First-principles data

WSi2 (space group I4/mmm), Nb migration by the vacancy mechanism, on W's site, paired with a vacancy of W
functional: PBEsol on r²SCAN geometries
remark: not checked against measurements; a structure wasn't relaxed in its final electronic state; an upper bound; activation energies built on it missed their lab check
activation energy for migration within the (001) plane: 6.89 eV
upper bound on the migration barrier for three-dimensional diffusion: 9.85 eV
E_saddle,max (solute hops) − E_min (solute–vacancy pair): 6.23 eV

rearranged form of bare monoclinic HfO2(001), then modified (added HCl: 0.9 per nm²), recoil ejection of OH from the surface, 7.646 eV center-of-mass recoil of OH along the outward normal, with its O atom 0.94 Å below the highest atom and 2 O-Hf bonds to the substrate, cell area 1.06 nm², T = 0 K, one trajectory
functional: r²SCAN molecular dynamics
normal component of the OH kinetic energy after 73.22 fs: 0.73 eV

La2O3(0001) (hexagonal, hydroxylated, 10.0 OH/nm²), surface O atom (bonded to H and 2 La, and to Zr of the adsorbate; level with the adsorbate-free surface's top heavy atom) beside the adsorbed product of the step O-H* + O-Zr(NMe2)3* → (O)2Zr(NMe2)2* + HNMe2 (earlier: Zr(NMe2)4 binds at O-H and loses NMe2 as HNMe2), surface concentration Γ = 0.83 nm⁻²
functional: r²SCAN ΔSCF on r²SCAN+rVV10 geometries
remark: its lab check passed, but had no case like this; one of several forms of this termination; the surface is metastable, as it has a lower form; the substrate's O line converged slowly; the product may have lower forms; a little less sure, as it converged slowly
O 1s BE shift from the substrate signal: 2.69 eV
final-state component of the O 1s CLS (referenced to the substrate line): 1.30 eV

amorphous GeS2, reaction S-S + HBr → S-Br + H-S of one molecule with one S-S bond, at one 2.05 Å bond picked for a low transition state, with the attacked S bonded to 1 S and 1 Ge, and the leaving S to 1 S and 1 Ge at an angle of 101° to the bond
functional: rev-vdW-DF2 on r²SCAN+rVV10 geometries
remark: barely checked against measurements; a learned potential made the glass; other bonds change too; probably about 0.2 eV too low, to judge by coupled cluster on molecules; the highest of 2 saddles
ΔE‡ (relative to the separated gas molecule and glass): 0.46 eV
barrier height from the molecule's lowest-energy configuration adjacent to the bond: 0.94 eV